DFT results

freestanding ZnO thin film with (11-20) orientation and 10 cation layers derived from the wurtzite structure (P63mc), adsorbate density 1 H2O/29 Å² on each face by r2SCAN+rVV10 (remark: not checked against measurements) -> avg. cation Bader charge, cation layer no. 1 from surface, avg. of both faces 1.24 e, avg. cation Bader charge, cation layer no. 2 from surface, avg. of both faces 1.26 e, avg. cation Bader charge, cation layer no. 3 from surface, avg. of both faces 1.26 e, avg. cation Bader charge, cation layer no. 4 from surface, avg. of both faces 1.27 e, avg. cation Bader charge, cation layer no. 5 from surface, avg. of both faces 1.27 e
clean (0001) surface of ruthenium, Cl atom (bonded to 3 Ru of the surface; one of 2 alike) of reacted GaCl3 (split into ClGa (on Ru) and 2 × Cl (on Ru)), θ = 0.99 nm⁻² by r2SCAN ΔSCF on r2SCAN+rVV10 geometries (remark: its lab check passed, but had no case like this; other products may be lower) -> Cl 2p3/2 core-level binding energy relative to E_F (calibrated against one experimental peak) 198.82 eV
missing oxygen atom in amorphous In-Ga-Zn oxide with In, Ga and Zn in the atomic ratio 2:1:2, 161-atom supercell, sample 6 by DD-PBE0 + transition-state theory with r2SCAN prefactors (remark: a learned potential made the glass; not checked against measurements; the highest saddle's energy is only estimated; corrected for the glass's own relaxation) -> log D (base 10, D in cm²/s) for the +2 charge state at 100 °C -24.0, log D (base 10, D in cm²/s) for the +2 charge state at 200 °C -19.4, log D (base 10, D in cm²/s) for the +2 charge state at 300 °C -16.3, log D (base 10, D in cm²/s) for the +2 charge state at 400 °C -14.2
amorphous SiO2 with 4.1 OH/nm², reaction [C5H9O2]* + HfCp(NMe2)3 → NMe2* + [C5H9O2]Hf(C5H5)(NMe2)2 (HfCp(NMe2)3 = (cyclopentadienyl)tris(dimethylamido)hafnium) at a full inhibitor layer of pivalic acid (bound by tBuCOOH + OH* → C5H9O2* + H2O; 2.8 per nm²), less one molecule per cell,, cell footprint 1.45 nm², gas pressure set to 10 Pa by transition-state theory on HSE06-D3(BJ)//r2SCAN+rVV10 (remark: not checked against measurements; from a constrained structure, not a true saddle; one patch of a glass that a learned potential made; the slab has a lower form; with estimated vibrations) -> log10 of the rate constant from the adsorbed state in s⁻¹ at 250 °C -8.8
ThCr2Si2-type SrRh2As2, r2SCAN-relaxed structure by HSE06 + Boltzmann transport with a constant relaxation time (remark: the same calculation in r2SCAN missed its lab check on Hall coefficients for a constant mean free path; the mean Hall coefficient's sign depends on the scattering that is assumed) -> ordinary R_H at 295 K (H ∥ a, low-field limit, negative if electron-like) 1.73 ×10⁻¹⁰ m³/C, low-field ordinary Hall coefficient R_H at 295 K for B ∥ c -0.516 ×10⁻¹⁰ m³/C, low-field ordinary Hall constant at 295 K, averaged over field directions (positive if hole-like) 0.981 ×10⁻¹⁰ m³/C
monoclinic P21/c ZrO2 co-doped with La (6.25%) and Ta (6.25%) on the cation sublattice, Zr28La2Ta2O64 SQS supercell, one configuration, matched to the polar phase's (001) plane at 0% biaxial strain, own lowest-energy orientation by HSE06 on r2SCAN+rVV10 geometries (remark: not checked against measurements) -> calculated band gap (counting any defect levels) 5.12 eV
amorphous oxide with a metal composition of In:Ga:Zn = 2:1:1, O atom (bonded to 1 In and 2 Ga; 3.89 Å from the defect) at an O vacancy holding two H (charge +2; as one H on metal and a hydroxyl; the missing O was bonded to 3 In and 1 Zn; nearest metals Zn at 1.8 Å, In at 2.1 Å, In at 2.4 Å, In at 2.4 Å and Ga at 3.8 Å) by LAK on r2SCAN geometries (remark: such values missed their lab check; a learned potential made the glass) -> C_Q (e²qQ/h) of ¹⁷O 5.38 MHz
gas-phase reaction MgCl(NHtBu) → MgCl + NHtBu by CCSD(T)//PBE0-D3(BJ) (remark: not checked against measurements) -> ΔH_diss(298 K) of the bond 327.4 kJ/mol
the gas-phase insertion PtCl2(CO)2 + SiF2 → Pt(SiClF2)Cl(CO)2 by transition-state theory with Eckart tunneling on PBE0-D3(BJ)//ωB97X-D3(BJ) (remark: the same calculation in ωB97M-V missed its lab check on rates; a lower saddle may exist; overstated, as the saddle lies below the reactants; may be far slower at low pressure) -> log₁₀[k_∞(100 °C)/(cm³ molec⁻¹ s⁻¹)] -11.9, log₁₀[k_∞(200 °C)/(cm³ molec⁻¹ s⁻¹)] -12.4, log₁₀[k_∞(300 °C)/(cm³ molec⁻¹ s⁻¹)] -12.7, log₁₀[k_∞(400 °C)/(cm³ molec⁻¹ s⁻¹)] -13.0
elemental silicon-I, defect pair of Cu at an interstitial site and a substitutional C atom (Cu_i–C_Si), spin magnetic moments of 1 and 0 μB in charge states 0 and -1, respectively, metastable in charge state 0 by HSE06 hybrid DFT (remark: one charge is never the lowest (negative U); the pair isn't bound at some charges; such energies were too low in their lab check) -> vertical optical ionization energy, electron to the conduction band, initial charge state -1 0.83 eV, E_em^vert (h⁺ capture, initial q = -1) 0.31 eV, vertical optical transition energy for hole ionization at q = 0 1.11 eV
gas-phase dissociative ionization e⁻ + Rh(chd) → Rh + chd⁺ + 2 e⁻, chd: 1,3-cyclohexadiene by r2SCAN-D4//ωB97X-D3(BJ) (remark: not checked against measurements; a ground state's spin is unsure; an atom's spin-orbit lowering may be too small) -> thermochemical threshold at 0 K 9.91 eV
interstitial H at the interfaces of SiO2 with both polar surfaces of 4H-SiC, 1.5 Å into the amorphous SiO2 from interface 2, the C face, (000-1), of 4H-SiC against SiO2, bonded to 2 O at charge +1, bonded to 1 O at charge -1 by HSE06 hybrid DFT (remark: one site in one model) -> net magnetic moment (spin only) in charge state +1 0.00 μ_B, nearest-neighbor distance of the H atom, to O, charge state +1 1.051 Å, IAO partial charge on H (charge state +1) 0.39 e
wet chemical oxidation of the In-N bond in InN (cluster model In(OH)2(H2O)-NH2) by aqueous Br2, explicit solvation by 3 extra waters, 1 molar etchant, oxidation in more than one elementary step by ωB97M-V/SMD//B3LYP-D4 (remark: this method missed its lab check; includes the metal's uptake of water; the metal may hold too few waters) -> Gibbs energy of the first intermediate relative to the separated reactants (with the bond whole and no new group other than water on the metal, 25 °C) 1.7 kJ/mol, Gibbs energy of the second intermediate relative to the separated reactants (with the bond whole and no new group other than water on the metal after the oxidant has split, 25 °C) -27.8 kJ/mol, free-energy change at 25 °C on going from the isolated reactants to the third transition state (formation of the In-Br bond) -3.8 kJ/mol, Gibbs energy of the third intermediate relative to the separated reactants (with the bond whole and a new group other than water on the metal after the oxidant has split, 25 °C) -40.0 kJ/mol, Gibbs free energy of the fourth transition state (In-N bond cleavage) relative to the separated reactants at 25 °C -9.2 kJ/mol, free energy of the product complex with respect to the isolated reactants at 25 °C -59.4 kJ/mol
wurtzite AlN with Ca on 16.7% of the cation sites and Hf on 16.7% of the cation sites, (0001) film at +2% biaxial strain, one quasi-random Al32Ca8Hf8N48 cell by r2SCAN+rVV10 (remark: not checked against measurements) -> unit-cell dimension a 3.364 Å, unit-cell dimension along the c axis 5.029 Å
clean Co(0001) vs. SiOCH modelled as methylated a-SiO2 with 2.8 Si-CH3/nm² and 1.4 OH/nm², initial uptake of bis(ethylcyclopentadienyl)ruthenium after the inhibitor acetic acid (100 Pa; a layer with a one-molecule gap in each cell wherever it stays, which leaves SiOCH with none), gas-phase precursor at a pressure of 10 Pa by transition-state theory on r2SCAN+rVV10 (no better than guessing on published processes) (remark: this method missed its lab check on sticking probabilities; first steps on ideal surfaces, not a film's selectivity; one patch of a glass that a learned potential made; the limits are for a further step that takes 1 s or no time; the slab may have a lower form; this approach missed its lab check on selectivity; uptake on SiOCH may be too high) -> lower bound on log10 of the ratio of uptake rates, Co(0001) to SiOCH, at 150 °C 3.4, upper limit of the log10 uptake-rate ratio Co(0001)/SiOCH at 150 °C 7.4
YZn12 (I4/mmm), r2SCAN structure by r2SCAN with spin–orbit coupling -> ρλ along the a axis at constant λ 20.0 ×10⁻¹⁶ Ω m², resistivity–mean free path product for transport along c, constant-λ approximation 11.1 ×10⁻¹⁶ Ω m², constant-mean-free-path ρλ (harmonic mean over the three principal axes) 15.8 ×10⁻¹⁶ Ω m²
Al2O3 on In0.5Ga0.5As(001) (cation-term.), Al atom (bonded to 4 O at 1.85 to 1.92 Å; 2.0 Å from the defect's centre; 4.6 Å into the amorphous Al2O3 from the interface) at an O vacancy (charge 0; 4.5 Å into the amorphous Al2O3 from the interface) in a stack by r2SCAN ΔSCF on HSE06 geometries (remark: atoms' shifts narrowly missed their lab check; one small model of the interface; the alloy is an ordered stand-in; the frozen core made Al's shifts 12% off in test molecules) -> ΔE_B(Al 2p) referenced to the average line position inside the a-Al2O3 layer without the defect -0.28 eV
bare C54-TiSi2(001), reaction MoO2Cl2 → MoO2Cl* + Cl* at a full inhibitor layer of acetylacetone (enol) (bound by Hacac → C5H7O2* + H*; 2.6 per nm²), 1.57 nm² cell by r2SCAN+rVV10 (remark: not checked against measurements; other bonds change too; the inhibitors move aside, over an unknown barrier; the slab has a lower form) -> reaction energy to the adsorbed products, relative to the separated reactants -1.92 eV
tetrakis(dimethylamino)hafnium (TDMAH) on clean tungsten (110), non-dissociative adsorption, θ = 0.88 nm⁻² by r2SCAN+rVV10 (remark: at best metastable, as a reacted form is lower in r2SCAN+rVV10) -> net charge of the adsorbed species by Bader partitioning -0.37 e, change in work function on adsorption (ΔΦ) -1.82 eV
amorphous In-Ga-Zn oxide (In:Ga:Zn = 1:1:2), O atom (bonded to 1 Ga and 2 Zn at 1.83 to 1.92 Å), defect-free, quenched sample 6 by HSE06 on r2SCAN geometries (remark: such values missed their lab check; a learned potential made the glass) -> C_Q (e²qQ/h) of ¹⁷O 5.01 MHz
Mn substituting for Ru at the metastable form of the coincidence interface of RuAl(110) with O-terminated α-quartz SiO2(0001), area per solute 1.26 nm², supercell with 10:6 surface cells, rotation angle 0°, in-plane strains in SiO2 of 1.1% and -1% by DFT (PBEsol) (remark: the same calculation in r2SCAN missed its lab check; an idealized interface, with no sites tried inside the SiO2; the partner has distorted; the clean interface may be only metastable; the interface was relaxed in a higher electronic state; the conductor would break within itself first; the fracture surfaces are metastable; the bare oxygen-rich face may have a lower form) -> free-surface minus interface segregation energy per solute atom (Rice-Wang, negative = embrittling), with the solute on the RuAl fracture surface 0.13 eV
Y-doped polar orthorhombic HfO2 (Pca2₁) with Y on 6.25% of cation sites and charge-compensating vacancies on 1.56% of O sites, film orientation (001), -1% biaxial strain, Hf30Y2O63 simulation cell, one quasi-random structure by r2SCAN+rVV10 -> average Born effective charge of Y 3.97 e, average Born effective charge of Hf 5.17 e, average Born effective charge of O -2.59 e
pair of neutral Ru and Cs atoms in vacuum, lowest potential curve found, separated-atom asymptote set to zero by scalar-relativistic r2SCAN (remark: not checked against measurements) -> interaction energy at a separation of 0.35 Å 8994.3 eV, interaction energy at a separation of 0.4 Å 6216.1 eV, interaction energy at a separation of 0.45 Å 4492.6 eV, interaction energy at a separation of 0.5 Å 3334.9 eV, interaction energy at a separation of 0.6 Å 1896.9 eV, interaction energy at a separation of 0.7 Å 1097.3 eV
dissociative electron attachment to gas-phase GeF3Br yielding F⁻ and GeF2Br by B2GP-PLYP-D3(BJ)//ωB97X-D3(BJ) (remark: not checked against measurements) -> thermochemical threshold at 0 K 1.82 eV
Ru_Ni at the (110) twin boundary of MnP-type NiSi, solute at its minimum-energy site, area per solute 0.68 nm² by r2SCAN meta-GGA -> smallest Ru-Si spacing around the Ru solute 2.34 Å, smallest Ru-Ni spacing around the Ru solute 2.66 Å, Bader charge of the ruthenium solute -0.96 e, Ru solute Voronoi volume 12.0 Å³
gaseous InMe(OSiH3), name: methyl(siloxo)indium by B2GP-PLYP-D3(BJ)//ωB97X-D3(BJ) (remark: not checked against measurements) -> vertical ionization energy 7.80 eV, adiabatic ionization energy 6.71 eV, EA_vert 1.59 eV, adiabatic electron affinity 2.00 eV, first VDE of the corresponding monoanion 2.33 eV
gas-phase dissociation SiMe(OEt)2⁺ → SiMe(OEt)⁺ + OEt by ωB97M-V//ωB97X-D3(BJ) (remark: not checked against measurements; a structure keeps a stray imaginary mode) -> energy change on dissociation at 0 K 5.33 eV
beta1-NiZn (P4/mmm) by r2SCAN meta-GGA (remark: not checked against measurements) -> Ni s-state weight in the summed PDOS at E_F 13 %, PDOS_Ni-p(E_F)/ΣPDOS(E_F) 10 %, Ni d contribution to the projected density of states at the Fermi level 55 %, Zn s-state weight in the summed PDOS at E_F 10 %, PDOS_Zn-p(E_F)/ΣPDOS(E_F) 10 %, Zn d contribution to the projected density of states at the Fermi level 2 %
La/F co-substituted polar orthorhombic HfO2, La at 6.25% of the cation sublattice and F at 3.12% of the anion sublattice, zero pressure, one Hf30La2O62F2 SQS by HSE06 hybrid DFT -> direction-averaged clamped-strain static permittivity 21.7, clamped static relative permittivity along a (long axis) 18.8, static dielectric tensor component ε_22 at constant strain 23.3, static k value along the polar c axis at fixed strain 22.9
gaseous SeH(CF3)⁺, doublet, cation of: hydrido(trifluoromethyl)selenium by ωB97X-D3(BJ) -> Se-H internuclear distance 1.478 Å, Se-C internuclear distance 2.062 Å, C–Se–H interatomic angle 92 degrees
gas-phase ion-pair formation e⁻ + SnMe3Et → SnMe2Et⁺ + CH3⁻ + e⁻ by r2SCAN-D4//ωB97X-D3(BJ) (remark: not checked against measurements) -> thermochemical threshold at 0 K 9.14 eV
amorphous Si3N4 slab with coverages of 4.3 NH2 nm⁻² and 4.3 NH nm⁻², holding the Mo(cht)(CO)2 fragment left when Mo(cht)(CO)3 loses CO, reaction Mo(cht)(CO)2* + H2 → Mo(cht)(CO)2(H2) (which leaves the surface), 1.16 nm² supercell by optB88-vdW//r2SCAN+rVV10 (remark: not checked against measurements; a lower path may exist; its edge-sharing tetrahedra may be unusually reactive; one patch of a glass that a learned potential made; the slab has a lower form) -> activation barrier from the adsorbed state 1.05 eV, transition-state energy referenced to the reactants at infinite separation 0.95 eV